First-principles data

Task: estimate the r2SCAN result for neutral antisite Pd on the Cu sublattice (site 2 of 2) in YPd6Cu6 [No. 12] (26 atoms per supercell).
Answer: density of states within about 0.4 eV of the Fermi energy 0.316 states/eV per atom

Task: estimate the r2SCAN result for a (100) film of Sr2In2O5 (~14 Å thick, indexed on the ordered crystal's axes).
Answer: valence band maximum below the vacuum level 4.1 eV

Task: estimate the AM05 result for Cd3Zn5O8 [No. 6].
Answer: V/N 13 A^3/atom

Q: What does r2SCAN+rVV10 give for the (100) surface of BaMnPF [P4/nmm] (3.9 Å film)?
A: The net spin moment is 1.0 μB per atom.

Q: What does PBE0 give for a neutral missing S atom (site 2 of 4) in Hg2Zn5S4Se3 [No. 8] (42 atoms per supercell)?
A: The theoretical largest eigenvalue gap in the neighborhood of the Fermi level is 1.511 eV and the theoretical E_gap (HOMO-LUMO) is 1.511 eV.

Q: What does HSE06 give for the (100) surface of ZrPd7As2 [No. 139] (film thickness 8.1 Å) (remark: doubtful: it includes the strain energy of another functional's geometry)?
A: The surface energy γ is 1.2 J m-2.

Task: estimate the HSE06 result for neutral O in an interstitial position in BaCuN [No. 2] (36 atoms per supercell).
Answer: theoretical largest eigenvalue gap in the neighborhood of the Fermi level 0.615 eV and theoretical E_gap (HOMO-LUMO) 0.000 eV

Task: estimate the LDA result for a neutral missing Ag atom (6-fold site) in CsAg3Br6 [No. 1] (30 atoms per supercell).
Answer: theoretical largest eigenvalue gap in the neighborhood of the Fermi level 1.920 eV and theoretical E_gap (HOMO-LUMO) 0.000 eV

Q: What does r2SCAN give for a neutral In-on-Ir antisite in Ir2Ni4In2C [P4/mmm] (36-atom cell, from the pure elements)?
A: The formation enthalpy is 1.5 eV.

Q: What does HSE06 give for Ta4Nb2MoWCo4 [No. 38]?
A: The theoretical band gap is 0.0 eV.

Q: What does vdW-DF-C09 give for the (10-10) surface of Mg3La3IrPd2 [No. 189] (film thickness 6.5 Å)?
A: The density of states within about 0.2 eV of the Fermi energy is 0.732 states/eV per atom.

Task: estimate the PBEsol result for Zr3Ti2Ag [No. 123].
Answer: lowest ω_opt(Γ) (< 0 if imaginary) 75.80 cm⁻¹

Task: estimate the PBEsol result for the (001) surface of Ni3Cu4 [No. 12] (film thickness 15.6 Å).
Answer: net spin moment 0.1 μB per atom

Q: What does EV93 give for Cu3Au-type MnNi3?
A: The density of states within about 0.4 eV of the Fermi energy is 0.959 states/eV per atom, the spin polarization near EF is 4.63 % and the maximum local spin moment is 3.268 Bohr magnetons.
In experiments on MnNi3 (Pm-3m), the ordered moment is 3.18 μB (Cu3Au type, ordered, for Mn, 298 K, neutron diffraction).

Task: estimate the SevenNet-l3i5 (machine-learned potential) result for the (110) surface of HfZr3Au2 [No. 99] (film thickness 4.6 Å).
Answer: surface energy γ 1.2 J m-2

Task: estimate the rMS-RPBEl result for Au replacing Ag in Ag2HgSe2 [No. 2] (substituted fraction x = 1/14) (remark: doubtful: it includes the strain energy of another functional's geometry).
Answer: energy of substitution 0.0 eV

Q: What does rMS-RPBEl give for the (100) surface of InPd4Sb3 [No. 44] (film thickness 8.1 Å)?
A: The WF is 4.4 eV.

Task: estimate the PBEsol+DMFT result for Pd7Cu [Fm-3m].
Answer: maximum PM-phase persistent d-shell moment 0.109 Bohr magnetons and largest equal-time local magnetic moment of any d shell 0.703 Bohr magnetons

Task: estimate the PBEsol result for the (11-20) surface of RbLiRhF6 [No. 149] (film thickness 5.3 Å).
Answer: net spin moment 0.1 μB per atom

Task: estimate the HISS result for the (010) surface of Ru3CuAl8 [No. 71] (film thickness 12.5 Å).
Answer: WF 3.3 eV

Q: What does PBEsol give for Nb replacing Ti (next to 2 Al, 12 Co and 2 Ti) in Ti2TaCo8Al [No. 25] (substituted fraction x = 1/4)?
A: The energy of substitution is 0.4 eV.

Q: What does HSE06 give for ErAgW2O8 [C2/m] (remark: doubtful)?
A: The theoretical largest eigenvalue gap in the neighborhood of the Fermi level is 4.416 eV.

Task: estimate the TPSS result for Sc2In2Al3N7 [No. 8] (remark: doubtful).
Answer: hole effective mass (harmonic mean over directions) 1.108 m_e

Task: estimate the r2SCAN result for TlAlPo2 [No. 140].
Answer: ΔEf -0.4 eV atom⁻¹

Task: estimate the PBEsol result for neutral interstitial S in La6NSe3S2 [No. 12] (supercell size: 36 atoms, reference: pure elements).
Answer: formation enthalpy -2.1 eV

Task: estimate the HISS result for Mg replacing Zn in AuZnGe [No. 216] (substituted fraction x = 1/8).
Answer: density of states within about 0.4 eV of the Fermi energy 0.239 states/eV per atom

Q: What does LDA give for the (001) surface of Ag2CuIn4 [No. 12] (film thickness 10.8 Å) (remark: doubtful)?
A: The density of states within about 0.2 eV of the Fermi energy is 0.429 states/eV per atom.

Task: estimate the HSE06 result for the (110) surface of Cs4KAu5 [No. 123] (film thickness 5.9 Å) (remark: doubtful: it includes the strain energy of another functional's geometry).
Answer: surface energy γ 0.1 J m-2

Task: estimate the r2SCAN+SOC result for MgLa2Pd3As4 [P-4m2].
Answer: density of states within about 0.4 eV of the Fermi energy 0.326 states/eV per atom

Q: What does r2SCAN-L give for Zr replacing Sn in Ba2SnBiO6 [No. 225] (substituted fraction x = 1/4) (remark: doubtful: it includes the strain energy of another functional's geometry)?
A: The energy of substitution is -5.1 eV.

Q: What does SevenNet-0 (machine-learned potential) give for Sc2Ti2Ni8Al3Ga [No. 8]?
A: The compression modulus is 140 GPa.

Task: estimate the mTASK result for the (110) surface of KBr3 (potassium tribromide) [No. 2] (film thickness 10.9 Å).
Answer: valence band maximum below the vacuum level 7.0 eV